Simulation summary

compound, space group, case, theory, remark, result
TeSe2, R-3m, +1.5% uniaxial strain along [1-100], HSE06+D3, -, calculated smallest valence-to-conduction band gap at the same k-point 0.583 eV; ΔE vs. the undeformed cell 1.530 meV/atom; axial stress under uniaxial loading (tensile positive) 1.103 GPa
Mg2LaAg2, I4/mmm, -, HSE06, -, enthalpy of formation -0.2 eV per atom
Hf2GaB6, P6/mmm, -, LDA+SOC, -, calculated band gap 0.0 eV
KSrRhF₆, No. 149, "+1.5% biaxial strain parallel to (112̄0), zero out-of-plane strain", PBEsol, without LO-TO splitting, highest optical phonon frequency at Γ 510 cm-1
Pt₃Ge, No. 140, -, r2SCAN+SOC, -, density of electronic states g(E) within roughly 0.4 eV on either side of the Fermi level 0.351 states/eV per atom
CdPb2Zn2Se5, R3m, -, r2SCAN, -, volume 30 A^3/atom
ordered MoS₀.₅SeTe₀.₅, No. 160, +1.2% (0001) biaxial strain, r2SCAN+D3(BJ)-ATM, -, ΔE vs. the undeformed cell 4.000 meV/atom; half-trace of the in-plane stress tensor (compression negative) 2.486 GPa
Cs2AuAs, Cmcm, at 4 GPa, MACE-MPA-0 (machine-learned potential), -, volume 32 A^3/atom